Relaxed structures from a DFT study of interstitial Mn in ScAl7N8 (Cm)

They can include metastable forms and reference structures, such as a clean host or a free molecule. Learned potentials proposed many of the starting structures, and made any amorphous part.

A periodic cell (Al28MnN32Sc4, charge -1, net moment 4 μB), relaxed in DD-RSH-CAM with forces of up to 0.10 eV/Å left:
65
Lattice="-5.0116 6.3218 5.4805 5.0116 6.3218 -5.4805 -5.0257 6.3218 -5.484" pbc="T T T"
Al 0.04 11.105 -8.311
Al -2.26 9.482 -7.555
N -0.436 9.486 -7.563
Al 2.415 9.485 -7.387
Al -2.445 12.623 -7.293
N -0.542 12.633 -7.296
Al -2.55 15.807 -7.278
Mn -4.156 9.485 -6.265
N -2.876 6.314 -5.463
Sc -4.98 6.548 -5.503
N -2.381 9.481 -5.538
Sc -0.181 9.485 -5.511
Sc -4.978 12.419 -5.5
N -2.873 12.658 -5.465
Al -5.001 15.807 -5.467
N 2.056 9.487 -5.445
N -3.05 15.808 -5.44
Al -2.371 7.87 -4.562
Al -2.378 11.097 -4.566
N -5.559 14.247 -4.593
N -5.561 17.367 -4.592
Al -2.463 14.22 -4.541
N -0.45 7.768 -4.443
Al 2.232 7.77 -4.431
N -0.453 11.201 -4.446
N -5.964 7.883 -4.307
N -5.976 11.101 -4.298
N -3.102 4.766 -2.759
N 2.011 4.766 -2.819
N -3.128 7.923 -2.789
N -3.129 11.047 -2.79
Al -4.971 14.187 -2.83
N -3.102 14.204 -2.759
Al 0.027 4.789 -2.684
Al -5.06 7.922 -2.711
Al -5.062 11.05 -2.709
Al -0.029 7.879 -2.645
N 1.838 7.876 -2.594
Al -0.032 11.091 -2.646
N -0.714 3.164 -1.865
Al -2.557 6.335 -1.858
N -0.695 6.331 -1.901
N -5.665 9.486 -1.879
Al -2.488 9.485 -1.87
Al -2.558 12.635 -1.859
N -0.697 12.639 -1.903
N -0.592 9.484 -1.825
Al -7.456 12.669 -1.812
N -5.552 12.661 -1.811
Al -5.04 6.376 0.027
N -3.134 6.382 -0.038
Sc -4.994 9.485 0.044
N -2.932 9.485 -0.039
Al -5.036 12.596 0.028
N -3.129 12.591 -0.036
Al -1.04 3.173 0.331
Al -2.409 7.897 0.851
Al -7.475 11.073 0.939
Al -2.411 11.072 0.853
N -5.599 7.842 1.024
N -5.599 11.129 1.023
Al -2.789 4.884 1.053
N -2.996 7.878 2.657
Al -4.982 7.859 2.798
N -3.179 4.772 2.89

A periodic cell (Al28MnN32Sc4, charge -1, net moment 2 μB), relaxed in DD-RSH-CAM with forces of up to 0.15 eV/Å left:
65
Lattice="-5.0116 6.3218 5.4805 5.0116 6.3218 -5.4805 -5.0257 6.3218 -5.484" pbc="T T T"
Al 0.053 11.111 -8.314
Al -2.213 9.486 -7.576
N -0.405 9.486 -7.563
Al 2.424 9.486 -7.396
Al -2.452 12.625 -7.288
N -0.545 12.62 -7.288
Al -2.554 15.808 -7.273
Mn -4.112 9.485 -6.348
N -2.37 9.484 -5.553
N -2.891 6.327 -5.464
Al -0.02 6.29 -5.453
Sc -4.993 6.562 -5.498
Sc -0.158 9.485 -5.505
N 2.083 9.485 -5.458
Sc -4.992 12.408 -5.497
N -2.891 12.645 -5.465
Al -5.011 15.807 -5.458
N -3.057 15.808 -5.434
Al -2.378 7.881 -4.559
Al -2.381 11.088 -4.561
N -5.578 14.249 -4.58
N -5.578 17.365 -4.579
Al -2.472 14.209 -4.55
N -0.457 7.779 -4.44
Al 2.254 7.788 -4.428
N -0.458 11.191 -4.441
N -5.961 7.879 -4.278
N -5.963 11.093 -4.277
N -3.096 4.775 -2.762
N 1.988 4.756 -2.793
N -3.132 7.927 -2.78
N -3.133 11.044 -2.781
Al -4.959 14.182 -2.833
N -3.096 14.197 -2.762
Al -0.009 4.794 -2.712
Al -5.063 7.92 -2.691
Al -5.064 11.051 -2.691
Al -0.031 7.882 -2.641
N 1.834 7.879 -2.592
Al -0.032 11.089 -2.642
N -0.712 3.165 -1.955
Al -2.556 6.34 -1.856
N -0.698 6.33 -1.905
N -5.668 9.486 -1.861
Al -2.491 9.485 -1.861
Al -2.557 12.631 -1.857
N -0.699 12.64 -1.905
N -0.598 9.485 -1.816
Al -7.464 12.668 -1.807
N -5.556 12.673 -1.806
Al -5.033 6.359 0.027
N -3.127 6.371 -0.028
N -2.938 9.485 -0.026
N -3.125 12.6 -0.028
Sc -5 9.485 0.054
Al -0.96 3.164 0.318
Al -2.425 7.895 0.867
Al -7.484 11.085 0.931
Al -2.425 11.076 0.867
N -5.609 7.825 1
N -5.609 11.147 1
Al -2.76 4.861 1.053
N -3.023 7.894 2.687
Al -5.021 7.855 2.769
N -3.178 4.771 2.889

A periodic cell (Al28MnN32Sc4, charge -3), relaxed in DD-RSH-CAM with forces of up to 0.14 eV/Å left:
65
Lattice="-5.0116 6.3218 5.4805 5.0116 6.3218 -5.4805 -5.0257 6.3218 -5.484" pbc="T T T"
Al 0.05 11.11 -8.329
N -0.423 9.486 -7.587
Al -2.217 9.489 -7.449
Al -2.474 12.599 -7.257
N -0.555 12.57 -7.268
N -2.471 9.492 -5.571
N 1.953 6.337 -5.463
Al 0.041 6.42 -5.476
Sc -0.082 9.482 -5.547
N 2.145 9.484 -5.485
Al 0.046 12.55 -5.48
N -2.984 6.4 -5.449
N -2.984 12.575 -5.449
Al -5.018 15.808 -5.426
N -3.057 15.809 -5.386
N -5.597 14.227 -4.582
N -5.6 17.389 -4.585
Al -2.401 7.941 -4.548
Al -2.386 11.041 -4.542
Al -2.47 14.15 -4.53
N -0.474 7.872 -4.44
Al 2.385 7.872 -4.41
N -0.469 11.099 -4.441
N -5.853 7.947 -4.149
N -5.846 11.024 -4.148
Al -0.138 4.871 -2.761
Al -4.959 14.184 -2.846
N 1.951 4.733 -2.736
N -3.11 4.809 -2.739
Al -0.015 7.939 -2.651
N -3.132 7.953 -2.725
N -3.129 11.018 -2.724
Al -0.009 11.033 -2.652
N -3.105 14.161 -2.741
N 1.86 7.892 -2.58
Al -5.047 7.936 -2.549
Al -5.046 11.034 -2.543
Al -2.388 3.164 -1.979
N -0.722 6.438 -1.943
N -0.72 12.529 -1.941
Al -2.551 6.358 -1.841
Al -2.513 9.484 -1.771
N -0.603 9.488 -1.769
Al -2.547 12.612 -1.84
Al -7.484 12.692 -1.775
N -5.564 12.723 -1.786
Al -7.521 9.482 -1.728
N -5.641 9.484 -1.672
Mn 0.697 3.166 -1.433
Sc -0.036 0.358 -0.057
Sc -0.032 5.977 -0.06
N -3.054 6.309 0.019
N -3.001 9.483 0.054
Al -0.669 3.163 0.282
Sc -5.109 9.483 0.377
N -5.633 7.591 0.9
Al -2.445 7.898 0.929
Al -2.447 11.071 0.926
N -5.636 11.376 0.899
Al -7.485 11.147 0.954
Al -2.62 4.772 1.069
N -5.828 9.482 2.545
Al -5.143 7.772 2.72
N -3.058 7.919 2.75
N -3.145 4.752 2.897

A periodic cell (Al28MnN32Sc4, charge -3, net moment 4 μB), relaxed in DD-RSH-CAM with forces of up to 0.23 eV/Å left:
65
Lattice="-5.0116 6.3218 5.4805 5.0116 6.3218 -5.4805 -5.0257 6.3218 -5.484" pbc="T T T"
Al 0.092 11.073 -8.33
N -0.461 9.485 -7.592
Al -2.258 9.485 -7.525
Al -2.455 12.604 -7.251
N -0.53 12.551 -7.28
N -2.541 9.485 -5.624
Sc -0.071 9.485 -5.554
N -3.001 6.4 -5.455
Al 0.028 6.417 -5.5
N -3.001 12.571 -5.454
Al 0.028 12.554 -5.5
Al -4.989 15.807 -5.444
N -3.039 15.808 -5.399
N 2 9.486 -5.251
Al -2.414 7.927 -4.562
Al -2.413 11.044 -4.562
Al -2.482 14.147 -4.55
N -5.551 14.231 -4.599
N -5.551 17.383 -4.599
N -0.493 7.866 -4.447
N -0.493 11.105 -4.447
Al 2.274 7.803 -4.342
N -5.943 7.903 -4.103
N -5.942 11.067 -4.103
Al 0.002 4.919 -2.853
N 2.005 4.788 -2.805
Al -4.919 14.219 -2.85
N -3.046 4.75 -2.738
N -3.13 7.938 -2.741
N -3.129 11.033 -2.74
N -3.046 14.221 -2.739
Al -5.046 7.923 -2.554
Al -0.036 7.941 -2.646
Al -5.045 11.048 -2.554
Al -0.035 11.03 -2.645
N 1.829 7.88 -2.524
N -0.698 6.414 -1.969
N -0.698 12.558 -1.969
Al -2.126 3.163 -1.922
Al -2.525 6.317 -1.859
Al -2.526 12.654 -1.859
Al -2.515 9.485 -1.798
N -0.614 9.486 -1.776
Al -7.467 12.689 -1.772
N -5.543 12.742 -1.8
Al -7.517 9.485 -1.732
N -5.631 9.486 -1.697
Mn 0.56 3.164 -1.096
Sc -0.08 0.371 -0.055
Sc -0.08 5.956 -0.056
N -3.07 6.328 -0.003
N -2.966 9.486 0.029
N -3.07 12.642 -0.003
Sc -5.065 9.486 0.346
Al -1.077 3.163 0.449
N -5.649 7.607 0.863
Al -2.393 7.894 0.88
Al -7.494 11.147 0.931
Al -2.393 11.077 0.88
N -5.649 11.364 0.863
Al -2.736 4.846 1.139
Al -5.01 7.73 2.627
N -5.513 9.486 2.552
N -3.007 7.861 2.674
N -3.182 4.769 2.956

A periodic cell (Al28MnN32Sc4, charge -2, net moment 3 μB), relaxed in DD-RSH-CAM with forces of up to 0.19 eV/Å left:
65
Lattice="-5.0116 6.3218 5.4805 5.0116 6.3218 -5.4805 -5.0257 6.3218 -5.484" pbc="T T T"
Al 0.063 11.093 -8.324
N -0.442 9.493 -7.599
Al -2.265 9.436 -7.539
Al -2.451 12.629 -7.297
N -0.548 12.598 -7.309
Al -2.554 15.81 -7.262
Mn -4.274 9.528 -6.279
N -2.326 9.392 -5.625
N -2.915 6.335 -5.471
Al 0.025 6.332 -5.464
Sc -0.168 9.466 -5.538
N -2.891 12.645 -5.484
Al -0.058 12.64 -5.488
Al -4.998 15.804 -5.458
N 2.128 9.507 -5.432
Sc -5.009 12.348 -5.445
N -3.044 15.801 -5.427
Al -2.347 7.858 -4.566
Al -2.565 10.994 -4.625
N -5.55 14.242 -4.6
N -5.565 17.373 -4.597
N -0.443 11.15 -4.458
Al -2.466 14.19 -4.549
N -0.438 7.78 -4.414
Al 2.288 7.81 -4.434
N -5.93 7.886 -4.229
N -6.145 11.312 -4.087
N -3.077 4.764 -2.765
Al 0.014 4.808 -2.835
N 1.979 4.755 -2.786
N -3.102 7.916 -2.774
Al -4.949 14.208 -2.839
N -3.082 14.211 -2.751
Al -5.025 7.899 -2.662
N -3.114 11.048 -2.739
Al -0.018 7.866 -2.621
N 1.845 7.887 -2.597
Al -5.042 11.105 -2.646
Al -0.085 11.067 -2.643
N -0.62 3.172 -2.281
Al -2.441 3.168 -1.905
Al -2.535 6.315 -1.854
N -0.664 6.284 -1.896
N -5.65 9.494 -1.868
Al -2.539 12.647 -1.861
N -0.697 12.648 -1.931
Al -2.492 9.479 -1.839
N -0.609 9.459 -1.798
Al -7.449 12.646 -1.825
N -5.53 12.724 -1.768
N -3.159 6.385 -0.063
Sc 0.016 0.264 -0.037
N -2.95 9.481 -0.008
N -3.083 12.613 -0.015
Sc -5.017 9.47 0.075
Al -0.95 3.317 0.68
N -5.614 7.769 0.942
Al -2.403 7.87 0.854
Al -7.485 11.091 0.917
Al -2.408 11.066 0.879
N -5.611 11.198 0.908
Al -2.902 4.9 1.082
N -3.003 7.845 2.649
Al -4.974 7.837 2.701
N -3.249 4.748 2.949

A periodic cell (Al28MnN32Sc4, charge +3, net moment 4 μB), relaxed in HSE06 with forces of up to 0.17 eV/Å left:
65
Lattice="-5.0116 6.3218 5.4805 5.0116 6.3218 -5.4805 -5.0257 6.3218 -5.484" pbc="T T T"
Al 0.193 11.13 -8.203
N -0.45 9.466 -7.558
Al -2.432 12.624 -7.3
N -0.521 12.611 -7.311
Al -3.352 9.466 -7.168
N -2.947 6.323 -5.475
Al -0.019 6.363 -5.478
N 1.93 6.409 -5.525
Sc -0.03 9.466 -5.545
N 2.078 9.466 -5.507
Sc -5.007 12.632 -5.47
N -2.948 12.61 -5.475
Al -0.019 12.569 -5.479
Al -4.917 15.788 -5.518
N -3.013 15.788 -5.47
N -3.145 9.466 -5.357
Al -5.099 9.466 -5.274
Al -2.421 14.185 -4.582
N -0.597 7.842 -4.499
N -5.633 7.925 -4.452
Al -2.479 7.884 -4.496
Al 2.53 7.927 -4.524
N -5.632 11.008 -4.452
Al -2.479 11.048 -4.496
N -0.596 11.09 -4.499
N -5.649 14.308 -4.454
N -5.649 17.268 -4.454
Mn -6.633 15.788 -3.476
N -2.954 4.717 -2.755
Al -0.027 4.833 -2.781
N -2.954 14.215 -2.755
N 1.928 4.719 -2.749
Al -4.986 7.904 -2.7
N -3.074 7.906 -2.673
Al 0.046 7.89 -2.743
N 1.945 7.864 -2.72
Al -4.986 11.029 -2.7
N -3.074 11.026 -2.673
Al 0.046 11.042 -2.743
Al -4.819 14.124 -2.723
Al -2.469 6.314 -1.857
N -0.598 6.34 -1.911
Al -7.508 9.466 -1.856
N -5.625 9.466 -1.91
Al -2.469 12.619 -1.857
N -0.598 12.593 -1.911
Al -2.383 3.144 -1.823
N -0.343 3.144 -1.793
Al -2.396 9.466 -1.807
N -0.503 9.466 -1.809
Al -7.444 12.63 -1.819
N -5.532 12.644 -1.83
N -3.081 6.202 -0.044
Sc -4.985 9.466 -0.003
Sc -10.018 12.623 0.011
N -2.862 9.466 0.151
Al -2.612 7.692 0.853
N -5.551 7.778 0.941
Al -7.433 11.069 0.899
N -5.551 11.154 0.941
Al -2.612 11.24 0.853
Al -2.481 4.684 0.956
Al -5.039 7.778 2.699
N -3.084 7.892 2.732
N -3.066 4.747 2.761

A periodic cell (Al28MnN32Sc4, charge +2, net moment 5 μB), relaxed in HSE06 with forces of up to 0.20 eV/Å left:
65
Lattice="-5.0116 6.3218 5.4805 5.0116 6.3218 -5.4805 -5.0257 6.3218 -5.484" pbc="T T T"
Al 0.107 11.137 -8.171
N -0.635 9.493 -7.382
Al -2.44 12.662 -7.308
N -0.535 12.663 -7.303
Al -2.709 9.493 -7.098
Al -4.888 15.815 -5.553
N -2.933 6.341 -5.476
Sc -4.992 6.353 -5.485
Al -0.036 6.371 -5.461
N 1.916 6.443 -5.521
Sc 0.021 9.493 -5.453
N 2.082 9.493 -5.489
Sc -4.992 12.634 -5.485
N -2.933 12.646 -5.476
Al -0.036 12.615 -5.461
N -2.988 15.815 -5.479
Al -5.057 9.493 -5.396
N -3.108 9.493 -5.335
N -0.604 7.847 -4.482
Al -2.475 7.892 -4.482
N -5.614 7.979 -4.477
Al 2.55 7.955 -4.527
N -5.614 11.008 -4.477
Al -2.475 11.095 -4.482
N -0.604 11.14 -4.483
Al -2.433 14.215 -4.55
N -5.613 14.307 -4.509
N -5.613 17.323 -4.509
Mn -6.592 15.815 -3.642
N -3.04 4.73 -2.743
N 1.948 4.748 -2.73
Al 0.018 4.775 -2.727
Al -4.984 7.936 -2.722
N -3.076 7.919 -2.683
Al 0.033 7.889 -2.735
N 1.938 7.894 -2.725
Al -4.984 11.05 -2.722
N -3.076 11.068 -2.683
Al 0.033 11.098 -2.735
Al -4.905 14.172 -2.69
N -3.04 14.256 -2.743
Al -2.488 6.317 -1.858
N -0.611 6.331 -1.917
Al -7.51 9.493 -1.87
N -5.636 9.493 -1.936
Al -2.488 12.67 -1.858
N -0.611 12.655 -1.917
Al -2.408 3.171 -1.822
N -0.482 3.172 -1.803
Al -2.427 9.493 -1.812
N -0.513 9.493 -1.832
Al -7.451 12.646 -1.827
N -5.547 12.646 -1.823
N -3.095 6.221 -0.04
Sc -5.037 9.493 -0.012
N -2.947 9.493 0.045
Al -2.637 7.728 0.835
Al -2.637 11.258 0.835
Al -7.445 11.093 0.931
Al -2.461 4.71 0.954
N -5.556 7.815 0.982
N -5.556 11.172 0.982
N -3.073 4.771 2.756
Al -4.993 7.89 2.753
N -3.064 7.917 2.75

A periodic cell (Al28MnN32Sc4, net moment 3 μB), relaxed in HSE06 with forces of up to 0.13 eV/Å left:
65
Lattice="-5.0116 6.3218 5.4805 5.0116 6.3218 -5.4805 -5.0257 6.3218 -5.484" pbc="T T T"
Al 0.025 11.054 -8.209
N -0.687 9.532 -7.441
Al -2.617 9.581 -7.375
N -0.534 12.644 -7.3
Al -2.444 12.665 -7.307
Al -2.522 15.794 -7.33
Mn -1.289 7.874 -6.384
N -2.964 6.345 -5.489
N 2.051 6.324 -5.465
Al -5.01 9.485 -5.464
N -3.075 9.5 -5.46
Sc 0.118 9.5 -5.468
N 2.177 9.48 -5.498
Sc -5.013 12.647 -5.469
N -2.954 12.654 -5.489
Al -4.974 15.821 -5.45
N -3.021 15.827 -5.473
Al 0.141 6.341 -5.424
Al -2.442 14.222 -4.571
Al 2.594 7.925 -4.533
N -5.564 7.984 -4.481
N -5.587 10.972 -4.505
Al -2.459 11.077 -4.548
N -0.598 11.166 -4.501
N -5.577 14.328 -4.505
N -5.582 17.311 -4.496
N -0.653 7.832 -4.413
Al -2.57 7.915 -4.396
N 1.909 4.822 -2.753
Al -4.976 11.014 -2.752
Al -0.009 11.067 -2.752
N -3.019 14.244 -2.757
Al -4.896 14.266 -2.767
N -3.065 4.733 -2.722
Al 0.009 4.796 -2.744
Al -5.015 7.916 -2.701
Al 0.019 7.895 -2.711
N 1.939 7.892 -2.733
N -3.062 11.043 -2.723
N -3.12 7.923 -2.63
N -0.63 6.331 -1.903
N -5.655 9.479 -1.929
Al -7.534 12.542 -1.911
N -5.571 12.557 -1.905
Al -2.491 12.646 -1.859
N -0.609 12.648 -1.948
Al -2.397 3.163 -1.843
N -0.488 3.171 -1.85
Al -2.51 6.317 -1.808
Al -2.431 9.497 -1.793
N -0.525 9.489 -1.8
Al -4.985 6.32 0.032
N -3.023 6.319 0.035
Sc -5.013 9.507 -0.004
N -2.945 9.497 0.019
Al -2.433 4.725 0.934
Al -2.439 7.926 0.947
Al -7.463 11.105 0.937
Al -2.433 11.053 0.945
N -5.579 7.83 0.961
N -5.58 11.181 0.975
N -3.119 4.696 2.715
Al -4.98 7.886 2.723
N -3.08 7.893 2.736
Sc -5.01 6.326 5.468

A periodic cell (Al28MnN32Sc4, charge -2, net moment 3 μB), relaxed in HSE06 with forces of up to 0.14 eV/Å left:
65
Lattice="-5.0116 6.3218 5.4805 5.0116 6.3218 -5.4805 -5.0257 6.3218 -5.484" pbc="T T T"
Al 0.055 11.082 -8.317
N -0.48 9.491 -7.584
Al -2.332 9.418 -7.503
N -0.554 12.626 -7.362
Al -2.451 12.615 -7.314
Al -2.558 15.81 -7.284
Mn -4.322 9.558 -6.18
N -2.38 9.379 -5.588
N -2.908 6.329 -5.484
Sc -4.991 6.507 -5.514
Sc -0.203 9.464 -5.529
Sc -4.991 12.316 -5.459
N -2.864 12.635 -5.492
Al -0.104 12.667 -5.515
Al -4.986 15.786 -5.469
Al 0.04 6.304 -5.447
N 2.105 9.526 -5.42
N -3.036 15.798 -5.441
Al -2.334 7.839 -4.55
Al -2.623 10.978 -4.584
N -5.534 14.233 -4.604
N -5.559 17.363 -4.605
Al 2.337 7.828 -4.47
N -0.433 11.169 -4.465
Al -2.479 14.194 -4.546
N -0.438 7.763 -4.422
N -5.836 7.962 -4.364
N -6.242 11.429 -4.072
N -3.076 4.75 -2.761
N 1.986 4.742 -2.793
Al 0.025 4.766 -2.756
N -3.095 7.917 -2.784
Al -4.96 14.203 -2.827
Al -5.011 7.929 -2.726
Al -4.996 11.103 -2.726
N -3.049 11.059 -2.685
N -3.084 14.217 -2.74
Al 0.006 7.858 -2.638
N 1.886 7.877 -2.636
Al -0.109 11.07 -2.639
N -0.608 3.121 -2.119
Al -2.455 3.164 -1.873
Al -2.538 6.32 -1.856
N -0.664 6.296 -1.903
N -5.658 9.506 -1.929
Al -7.415 12.607 -1.856
N -0.667 12.679 -1.918
N -0.595 9.445 -1.804
Al -2.474 9.466 -1.831
N -5.499 12.697 -1.762
Al -2.52 12.661 -1.838
N -3.21 6.407 -0.092
Sc -5.009 9.474 0.014
N -2.939 9.467 -0.005
N -3.061 12.614 -0.001
Al -0.981 3.45 0.691
Al -2.392 7.844 0.849
N -5.622 7.813 0.945
Al -7.473 11.078 0.922
Al -2.414 11.051 0.883
N -5.592 11.152 0.954
Al -3.003 4.931 1.077
N -2.995 7.813 2.646
Al -4.948 7.85 2.687
N -3.278 4.737 2.961

A periodic cell (Al28MnN32Sc4, charge +3, net moment 2 μB), relaxed in DD-RSH-CAM with forces of up to 0.26 eV/Å left:
65
Lattice="-5.0116 6.3218 5.4805 5.0116 6.3218 -5.4805 -5.0257 6.3218 -5.484" pbc="T T T"
Al 0.144 11.103 -8.185
N -0.577 9.466 -7.525
Al -2.423 12.626 -7.307
N -0.521 12.616 -7.308
Al -3.174 9.466 -7.133
Al -0.016 6.358 -5.472
N 1.936 6.416 -5.529
Sc -0.03 9.466 -5.535
N 2.079 9.466 -5.512
N -2.954 12.616 -5.482
Al -0.016 12.575 -5.472
Sc -5.017 12.654 -5.455
Al -4.917 15.788 -5.513
N -3.007 15.788 -5.475
Sc -5.017 18.923 -5.455
Al -5.075 9.466 -5.314
N -3.125 9.466 -5.331
Al -2.423 14.187 -4.571
N -0.597 7.833 -4.495
N -5.621 7.93 -4.466
Al -2.476 7.87 -4.489
Al 2.54 7.933 -4.528
N -5.62 11.002 -4.467
Al -2.475 11.062 -4.489
N -0.596 11.099 -4.495
N -5.682 14.357 -4.443
N -5.682 17.22 -4.443
Mn -6.705 15.788 -3.518
N -2.994 4.709 -2.753
N 1.976 4.685 -2.774
Al 0.002 4.799 -2.767
N -2.993 14.224 -2.753
Al -4.982 7.905 -2.71
N -3.069 7.901 -2.671
Al 0.045 7.881 -2.742
N 1.946 7.859 -2.725
Al -4.981 11.027 -2.71
N -3.069 11.031 -2.671
Al 0.045 11.051 -2.742
Al -4.867 14.151 -2.704
Al -2.472 6.299 -1.864
N -0.587 6.318 -1.908
Al -7.511 9.466 -1.864
N -5.627 9.466 -1.922
Al -2.471 12.634 -1.863
N -0.587 12.615 -1.908
Al -2.379 3.145 -1.83
N -0.347 3.145 -1.798
Al -2.399 9.466 -1.801
N -0.504 9.466 -1.808
Al -7.434 12.628 -1.827
N -5.532 12.638 -1.827
N -3.076 6.195 -0.049
Sc -5.002 9.466 -0.007
N -7.966 12.638 -0.002
N -2.882 9.466 0.149
Al -2.605 7.682 0.833
Al -2.606 11.251 0.833
Al -7.436 11.067 0.91
Al -2.471 4.678 0.952
N -5.55 7.779 0.957
N -5.551 11.153 0.957
Al -5.009 7.812 2.714
N -3.035 7.926 2.706
N -3.065 4.752 2.755

A periodic cell (Al28MnN32Sc4, charge +3, net moment 4 μB), relaxed in DD-RSH-CAM with forces of up to 0.25 eV/Å left:
65
Lattice="-5.0116 6.3218 5.4805 5.0116 6.3218 -5.4805 -5.0257 6.3218 -5.484" pbc="T T T"
Al 0.19 11.124 -8.199
N -0.462 9.466 -7.55
Al -2.429 12.619 -7.305
N -0.519 12.61 -7.312
Al -3.35 9.466 -7.157
Sc -5.004 6.301 -5.465
N -2.944 6.322 -5.479
Al -0.024 6.364 -5.478
N 1.928 6.409 -5.526
Sc -0.029 9.466 -5.546
N 2.083 9.466 -5.512
Sc -5.004 12.632 -5.465
N -2.944 12.611 -5.479
Al -0.024 12.569 -5.478
Al -4.913 15.788 -5.521
N -3.013 15.788 -5.472
N -3.146 9.466 -5.351
Al -5.1 9.466 -5.276
Al -2.42 14.184 -4.581
N -0.597 7.84 -4.496
N -5.635 7.927 -4.453
Al -2.476 7.881 -4.495
Al 2.531 7.929 -4.526
N -5.635 11.006 -4.453
Al -2.476 11.052 -4.495
N -0.597 11.093 -4.496
N -5.653 14.31 -4.45
N -5.653 17.266 -4.45
Mn -6.638 15.788 -3.489
N -2.959 4.717 -2.755
N 1.93 4.71 -2.751
Al -0.022 4.83 -2.781
N -2.959 14.216 -2.755
Al -4.987 7.906 -2.703
N -3.074 7.905 -2.673
Al 0.045 7.887 -2.741
N 1.945 7.862 -2.721
Al -4.987 11.027 -2.703
N -3.074 11.028 -2.672
Al 0.045 11.046 -2.741
Al -4.822 14.131 -2.719
Al -2.468 6.312 -1.859
N -0.599 6.337 -1.909
Al -7.508 9.466 -1.859
N -5.626 9.466 -1.912
Al -2.468 12.621 -1.859
N -0.599 12.596 -1.909
Al -2.375 3.144 -1.828
N -0.339 3.145 -1.792
Al -2.395 9.466 -1.805
N -0.504 9.466 -1.808
Al -7.44 12.635 -1.824
N -5.531 12.644 -1.832
N -3.084 6.202 -0.045
Sc -4.984 9.466 -0.002
N -2.863 9.466 0.161
Al -2.617 7.685 0.851
N -5.551 7.778 0.943
Al -7.432 11.071 0.9
N -5.551 11.155 0.943
Al -2.616 11.247 0.851
Al -2.481 4.682 0.955
Al -5.034 7.78 2.699
N -3.082 7.901 2.73
N -3.067 4.749 2.76

A periodic cell (Al28MnN32Sc4, charge +2, net moment 1 μB), relaxed in DD-RSH-CAM:
65
Lattice="-5.0116 6.3218 5.4805 5.0116 6.3218 -5.4805 -5.0257 6.3218 -5.484" pbc="T T T"
Al 0.073 11.111 -8.183
N -0.672 9.493 -7.43
Al -2.433 12.659 -7.308
N -0.533 12.657 -7.303
Al -2.664 9.493 -7.096
Sc -5.009 6.319 -5.466
N -2.945 6.337 -5.477
Al -0.021 6.368 -5.461
N 1.933 6.436 -5.518
Sc 0.005 9.493 -5.487
N 2.073 9.493 -5.494
N -2.945 12.65 -5.477
Al -0.021 12.619 -5.461
Sc -5.009 12.668 -5.466
Al -4.926 15.815 -5.519
N -3.009 15.815 -5.474
Al -5.04 9.493 -5.403
N -3.092 9.493 -5.34
N -0.598 7.848 -4.489
Al -2.473 7.888 -4.483
N -5.606 7.978 -4.484
Al 2.554 7.958 -4.529
N -5.606 11.009 -4.484
Al -2.474 11.098 -4.483
N -0.598 11.139 -4.489
Al -2.436 14.221 -4.547
N -5.656 14.353 -4.479
N -5.656 17.277 -4.479
N -3.057 4.729 -2.743
N 1.986 4.721 -2.748
Al 0.035 4.769 -2.73
Al -4.984 7.935 -2.722
N -3.072 7.92 -2.679
Al 0.038 7.891 -2.737
N 1.943 7.892 -2.726
Al -4.984 11.051 -2.722
N -3.072 11.067 -2.679
Al 0.038 11.095 -2.737
Al -4.939 14.197 -2.702
N -3.057 14.257 -2.744
Al -2.487 6.31 -1.862
N -0.596 6.325 -1.915
Al -7.514 9.493 -1.86
N -5.633 9.493 -1.929
Al -2.487 12.677 -1.862
N -0.596 12.662 -1.915
Al -2.407 3.171 -1.829
N -0.478 3.172 -1.808
Al -2.411 9.493 -1.809
N -0.508 9.493 -1.823
Al -7.445 12.649 -1.828
N -5.544 12.652 -1.822
N -3.078 6.229 -0.038
Sc -5.015 9.493 -0.007
N -2.914 9.493 0.072
Al -2.598 7.732 0.835
Al -2.598 11.255 0.835
Al -7.447 11.088 0.933
Al -2.458 4.707 0.951
N -5.556 7.816 0.982
N -5.556 11.17 0.982
Mn -1.716 9.493 1.847
N -3.026 7.944 2.733
N -3.069 4.773 2.754
Al -4.976 7.896 2.751

A periodic cell (Al28MnN32Sc4, charge +2, net moment 5 μB), relaxed in DD-RSH-CAM:
65
Lattice="-5.0116 6.3218 5.4805 5.0116 6.3218 -5.4805 -5.0257 6.3218 -5.484" pbc="T T T"
Al 0.105 11.132 -8.173
N -0.636 9.493 -7.377
Al -2.438 12.66 -7.311
N -0.535 12.66 -7.306
Al -2.707 9.493 -7.091
N -2.93 6.344 -5.478
Sc -4.991 6.352 -5.486
Al -0.039 6.374 -5.461
N 1.916 6.445 -5.523
Sc 0.021 9.493 -5.452
N 2.084 9.493 -5.488
Sc -4.991 12.635 -5.486
N -2.93 12.643 -5.478
Al -0.039 12.612 -5.461
Al -4.891 15.815 -5.546
N -2.991 15.815 -5.478
Al -5.057 9.493 -5.393
N -3.107 9.493 -5.332
Al -2.432 14.212 -4.551
N -0.604 7.846 -4.479
Al -2.472 7.892 -4.477
N -5.614 7.979 -4.478
Al 2.552 7.956 -4.527
N -5.614 11.007 -4.478
Al -2.472 11.095 -4.477
N -0.604 11.141 -4.479
N -5.616 14.304 -4.508
N -5.616 17.327 -4.508
Mn -6.62 15.815 -3.64
N -3.042 4.729 -2.745
N 1.951 4.744 -2.733
Al 0.022 4.773 -2.732
Al -4.986 7.938 -2.723
N -3.078 7.917 -2.68
Al 0.032 7.887 -2.731
N 1.938 7.895 -2.725
Al -4.986 11.049 -2.723
N -3.078 11.07 -2.68
Al 0.032 11.1 -2.731
Al -4.906 14.176 -2.692
N -3.042 14.258 -2.745
Al -2.486 6.314 -1.861
N -0.611 6.327 -1.919
Al -7.509 9.493 -1.869
N -5.635 9.493 -1.936
Al -2.486 12.673 -1.861
N -0.611 12.66 -1.919
Al -2.403 3.171 -1.821
N -0.48 3.172 -1.803
Al -2.425 9.493 -1.81
N -0.511 9.493 -1.827
Al -7.45 12.648 -1.831
N -5.546 12.648 -1.825
N -3.095 6.22 -0.042
Sc -5.038 9.493 -0.009
N -2.948 9.493 0.045
Al -2.634 7.723 0.83
Al -2.634 11.264 0.83
Al -7.444 11.096 0.929
Al -2.459 4.709 0.954
N -5.557 7.812 0.98
N -5.557 11.175 0.98
Al -4.99 7.892 2.749
N -3.06 7.921 2.747
N -3.074 4.77 2.755
